An O atom (bonded to 2 Ga; 2.94 Å from the defect) at interstitial H (charge +1; as a hydroxyl; nearest metals In at 2.5 Å, In at 2.6 Å, In at 2.7 Å, Ga at 2.8 Å and Ga at 2.8 Å) in amorphous In-Ga oxide (In:Ga = 1:1) was studied in HSE06 on r2SCAN geometries (remark: such values missed their lab check; a learned potential made the glass; includes a lasting rearrangement of the glass), where its quadrupole coupling C_Q of ¹⁷O equals -5.79 MHz.
a single Mg adatom on Pt(111) (unreacted with the surface) was studied in RPBE (remark: the same calculation in r2SCAN+rVV10 missed its lab check), where its binding energy against the free atom (positive if bound) equals 2.66 eV.
Within r2SCAN, ruthenium silicide (RuSi) in #221 (uniaxial tension along [100] superimposed on a constant hydrostatic pressure of 4 GPa, other stress components relaxed, stress and strain relative to the hydrostatic state) is found to have a lowest phonon frequency (over a small supercell's wavevectors without the translations, negative if imaginary, at 7.5% tensile strain) of 1.90 THz.
Si in place of Zr in the a-ZrO2 stack between TiN(001) electrodes, with an added 5.2 O/nm² (N = 8.6×10¹³ cm⁻², 2.5 Å from the electrode's outermost plane at interface 1, site with 1 N and 6 O bonds) was studied in r2SCAN (remark: one site in one model; includes a wider rearrangement of the stack; not checked against measurements), where its formation energy at the electrode's Fermi level (against Si and hcp Zr) equals 2.97 eV.
The reaction O-SiMe2Cl* + NH3 → O-SiMe2(NH2)* + HCl (co-reactant's ligand exchange; following O-H* + SiMe2Cl2 → O-SiMe2Cl* + HCl; the grafted Si is bonded to one O of the surface) on α-cristobalite SiO2(101) with 4.9 single silanols per nm² (1.63 nm² cell) was studied in r2SCAN+rVV10 (remark: this method missed its lab check on barriers; a higher saddle may lie on the way), where its activation barrier (from the adsorbed state) equals 0.78 eV, its transition-state energy (relative to the separated reactants) equals 0.09 eV, its reverse barrier (from an intermediate) equals 0.68 eV and its overall barrier (largest rise from any state to a later one, desorption included) equals 1.03 eV.
Mn on Ga's site in beta-Ga2O3 in C2/m (charge -1, spin 5/2, on the Ga site with 6 O at a mean 2.00 Å, about Cs symmetry, nucleus: Ga with 6 O at 1.89 to 2.10 Å, 3.05 Å from the atom with the most spin, mean of 2 alike) was studied in r2SCAN on HSE06 geometries, where its quadrupole coupling eQVzz/h of ⁶⁹Ga equals -6.63 MHz and its net spin on the atom (in its Voronoi cell) equals 0.003 electrons.
Within ωB97M-V//ωB97X-D3(BJ), gaseous Cr(CO)4(PH3) (name: tetracarbonyl(phosphine)chromium) (remark: not checked against measurements; far from the other functionals; the double hybrid and the other functionals disagree; a ground state's spin is unsure) is found to have an adiabatic ionization energy of 6.73 eV.
Within LDA, a SrTiO3-based perovskite alloy with 2 Na on the Sr sublattice and 2 Nb on the Ti sublattice per 8 formula units (one SQS model, zero stress, Cm phase, pseudocubic setting a ≤ b ≤ c, monodomain state at 0 K, mechanically clamped) (remark: the same calculation in r2SCAN+rVV10 missed its lab check; a very soft mode makes the permittivity uncertain along one axis; functionals give different space groups; the cell is polar, so this may be a frozen ferroelectric's response; omits the quantum motion that keeps real SrTiO3 non-polar) is found to have a lowest principal static permittivity of 93.5, a middle principal static permittivity of 124 and a highest principal static permittivity of 280.
The band of the O-H stretch of weakly hydrogen-bonded OH bonded to two Al (one mode per cell) at the reacting site after the step O-H* + SiPh(OMe)3 → O-SiPh(OMe)2* + MeOH on hydroxylated α-Al2O3(0001), with 15.3 bridging OH per nm² (1.4 nm² cell) was studied in PBEsol (remark: not checked against measurements; the product may have lower forms; rough, from few k-points), where its infrared intensity (per cell, summed over both in-plane directions) equals 18 km/mol.
Within r2SCAN, Ge migration by the vacancy mechanism in MoC in P-6m2 (on Mo's site, paired with a vacancy of Mo) is found to have a Bader charge of Ge (at the transition state) of 0.99 e, a magnetic moment of Ge (at the transition state) of 0 μB, a relaxation volume (at the transition state) of 2.6 Å³, a shortest Ge-C distance (at the transition state) of 2.16 Å and a shortest Ge-Mo distance (at the transition state) of 2.64 Å.
Within PBEsol, Zr at the Σ9 (111)/(-1-15)[1-10] ATGB of fcc Cu (solute coverage of one atom per 1.00 nm²) (remark: only its sign in r2SCAN was checked against measurements) is found to have a Rice-Wang change in the work of separation per solute atom (negative if embrittling) (solute at its most stable site on either fracture surface) of 0.26 eV.
Within rev-vdW-DF2, an ordered monolayer of the thiol C10H5F17S (R-SH → RS* + ½ H2, R = 1H,1H,2H,2H-perfluorodecyl) on bare β-Mo2N-type tetragonal W2N(001) (areal density 2.73 nm⁻², 1-molecule supercell) (remark: not checked against measurements) is found to have a work function of the uncoated surface of 4.25 eV.
Within r2SCAN+rVV10, the reaction Zr* + 4 F* + en(g) → Zr vacancy + ZrF4(en)(g) (en = ethylenediamine) at a top Zr atom (originally bonded to 6 F) on β-ZrF4(100) surface (1.54 nm² slab cell) (remark: not checked against measurements) is found to have an overall reaction energy per atom removed of 1.55 eV.
Within HSE06 ΔSCF on r2SCAN geometries, a Ga atom (with a share of the trapped electrons; neighbours O at 1.86, 1.89 and 1.92 Å; nearest metal In at 2.62 Å; 2.09 Å from the defect) at an O vacancy holding one H (charge -1; as H on metal; the missing O was bonded to 2 In, 1 Ga and 1 Zn; nearest metals Ga at 2.1 Å, In at 2.1 Å, Zn at 2.5 Å, In at 2.5 Å and In at 3.6 Å) in amorphous In-Ga-Zn oxide (In:Ga:Zn = 3:2:1) (remark: not checked against measurements; a learned potential made the glass; metals trap two of the electrons, and in HSE06 such forms are almost never as stable as charge +1; includes a lasting rearrangement of the glass; without the cell's charged background, about 0.2 eV higher per unit of positive charge) is found to have a core-level Ga 2p binding-energy shift (relative to its element's mean in the defect-free film) of -0.21 eV.
Within r2SCAN, an O atom (bonded to 1 In and 2 Ga; to 2 In and 1 Ga without the defect; 2.82 Å from the defect) at interstitial H (charge -1; as a hydroxyl; nearest metals Ga at 2.3 Å, Ga at 2.4 Å, In at 2.7 Å, In at 2.8 Å and In at 3.0 Å) in non-crystalline In–Ga–Zn oxide with [In]:[Ga]:[Zn] = 2:3:1 (remark: such values missed their lab check; a learned potential made the glass; metals trap two of the electrons, and in HSE06 such forms are almost never as stable as charge +1; includes a lasting rearrangement of the glass) is found to have a quadrupole coupling C_Q of ¹⁷O of 5.15 MHz and a field-gradient asymmetry η of 0.42.
Within rev-vdW-DF2, WOF4 on the Si-terminated (112) surface of tetragonal WSi2 bearing 3.2 N(CH3)2 species per nm² (slab cell with a surface area of 1.24 nm²) (remark: this method missed its lab check on clean surfaces) is found to have an adsorption energy (negative if bound) of -0.71 eV and a change in adsorption energy from the clean surface (positive if weaker) of -0.15 eV.
Sn substituting for Zr in amorphous Ru50Zr50 (averaged over the different sites) was studied in r2SCAN (remark: this method missed its lab check; a learned potential made the glass; only 1 site gave a value; sites were chosen for an easy hop of the host's atom), where its activation energy of the vacancy hop relative to Zr's own (barrier difference less binding) equals -0.24 eV.
A gallium-on-zirconium substitution complexed with a lanthanum-on-zirconium substitution in baddeleyite (ZrO2) (charge -1, spin 1/2, about C1 symmetry, nucleus: Zr with 7 O at 2.02 to 2.34 Å, 2.14 Å from the atom with the most spin) was studied in HSE06 (remark: this charge is never the stable one; the isotropic part is numerically unsure by about 3 MHz; the isotropic part lacks core polarization), where its principal ⁹¹Zr hyperfine value (smallest in size) equals 1.12 MHz, its principal ⁹¹Zr hyperfine value (middle in size) equals 4.26 MHz and its principal ⁹¹Zr hyperfine value (largest in size) equals 4.73 MHz.
Within transition-state theory with Eckart tunneling on PBE0-D3(BJ)//ωB97X-D3(BJ), the vapor-phase conversion of MoO2Br2 and TiCl4 into MoO2BrCl and TiBrCl3 by exchange of ligands (remark: not checked against measurements; a lower saddle may exist) is found to have a log10 of the rate constant in cm³ molecule⁻¹ s⁻¹ (100 °C, high-pressure limit) of -19.3, a log10 of the rate constant in cm³ molecule⁻¹ s⁻¹ (200 °C, high-pressure limit) of -18.5, a log10 of the rate constant in cm³ molecule⁻¹ s⁻¹ (300 °C, high-pressure limit) of -18.0 and a log10 of the rate constant in cm³ molecule⁻¹ s⁻¹ (400 °C, high-pressure limit) of -17.6.
Cu on Zn's site next to S on O's site in wurtzite ZnO in P63mc (charge +2, spin 1/2, about C1 symmetry, nucleus: Cu with 2 O at 1.82 Å, 1 S at 2.18 Å and 2 Zn at 2.59 to 2.72 Å, part of the defect and with the most spin) was studied in HSE06, where its net spin on the atom (in its Voronoi cell) equals 0.565 electrons, its net s spin on the atom (in its PAW sphere) equals 0.007 electrons, its net p spin on the atom (in its PAW sphere) equals 0.009 electrons and its net d spin on the atom (in its PAW sphere) equals 0.541 electrons.
A gallium-on-titanium substitution in rutile TiO2 (total magnetization (μB): 1 for q = 0, 0 for q = -1) was studied in HSE06 (remark: depends on the cell's size; from an extrapolated curve; such values missed their lab check), where its relaxation energy (charge 0, from the geometry of charge -1) equals 1.21 eV and its Huang Rhys factor (charge 0, from the geometry of charge -1) equals 39.
A Zn atom (bonded to 5 O; 2.54 Å from the defect) at interstitial H (charge -1; as a hydroxyl; nearest metals Ga at 2.4 Å, Zn at 2.5 Å, In at 2.6 Å, In at 2.8 Å and In at 2.9 Å) in non-crystalline In–Ga–Zn oxide with [In]:[Ga]:[Zn] = 3:1:1 was studied in HSE06 on r2SCAN geometries (remark: such values missed their lab check; a learned potential made the glass; it may ionize in a larger cell; metals trap two of the electrons, and in HSE06 such forms are almost never as stable as charge +1; includes a lasting rearrangement of the glass), where its quadrupole coupling C_Q of ⁶⁷Zn equals -15.6 MHz.
Within r2SCAN+rVV10//rev-vdW-DF2, CH3C* → CH2C* + H* on Hf/N-terminated HfN(100) (remark: the same calculation in rev-vdW-DF2 missed its lab check) is found to have an activation barrier from the adsorbed reactant of 0.67 eV.
Al on La's site in hexagonal La2O3 in P-3m1 (with the pure elements as reservoirs) was studied in r2SCAN with HSE06 band edges (remark: not checked against measurements), where its formation energy with Fermi level in mid gap equals 1.94 eV and its most stable charge with Fermi level in mid gap equals 0.00 e.
Within rev-vdW-DF2, surface decomposition of CH2C(O)CHC* to CH2CCHC* + O* on the Al termination of Ni2Al3(10-11) (remark: not checked against measurements) is found to have a reaction energy (each species adsorbed separately) of -0.57 eV.
Within r2SCAN+rVV10//rev-vdW-DF2, the reaction CHCCHCHCCH2C* + O* → CCH2CCHCHCC* + OH* on the Ir(100) surface (remark: not checked against measurements) is found to have a reaction energy (each species adsorbed separately) of 0.17 eV.
the reaction Ti(N(CH3)2)2Cl2* → Ti(CH3NCH2)(N(CH3)2)Cl2* + H* on Si/Ti-terminated C54-TiSi2(131) (axes a < b < c) was studied in harmonic transition-state theory on r2SCAN+rVV10//rev-vdW-DF2 (remark: the same calculation in rev-vdW-DF2 missed its lab check on barriers; the barrier may be too low, as DFT didn't follow the whole path; it probably has a faster way to split), where its log10 of the forward rate constant in s⁻¹ (200 °C) equals 3.3, its log10 of the forward rate constant in s⁻¹ (300 °C) equals 5.2, its log10 of the forward rate constant in s⁻¹ (400 °C) equals 6.5, its log10 of the backward rate constant in s⁻¹ (300 °C, per site at unit coverages) equals 3.6 and its log10 of the reaction probability per collision from the gas (300 °C) equals 0.0.
Within PBEsol, Sc in the Mo Σ17 (530)[001] symmetric tilt GB (bcc) (solute coverage of one atom per 0.87 nm²) (remark: only its sign in r2SCAN was checked against measurements) is found to have a Rice-Wang change in the work of separation per solute atom (negative if embrittling) (solute left where the cleavage finds it) of -0.53 eV.
Interstitial H paired with interstitial N in Nb in #229 (supercell with 108 lattice sites) was studied in PBEsol on rescaled r2SCAN geometries (remark: not checked against measurements; the interaction reaches far, so further shells and periodic images may matter), where its binding energy (of the most stable configuration found, positive if they attract) equals 0.083 eV.
Within r2SCAN+rVV10//rev-vdW-DF2, the dissociation of adsorbed CO2 into adsorbed CO and O on O-precovered Rh(211) (7.5 O atoms per nm²) (slab cell with a surface area of 1.07 nm²) (remark: not checked against measurements; the slab's lower magnetic state isn't used) is found to have a reaction energy (each species adsorbed separately) of 0.42 eV.
Within RPBE on r2SCAN geometries, a ruthenium-on-carbon substitution in hafnium carbide (HfC) in #225 (remark: not checked against measurements) is found to have a solution energy (against bulk Ru and diamond) of 6.60 eV.
the reaction CoCp(CO)2* → CoCp(CO)* + CO* on Co/Si-terminated CoSi(100) precovered with 2.6 N(CH3)2 per nm² (slab cell with a surface area of 1.56 nm²) was studied in RPBE//rev-vdW-DF2 (remark: no saddle, as the path falls straight to the products), where its energy of the proposed path's top relative to the gas-phase reactant equals 0.79 eV.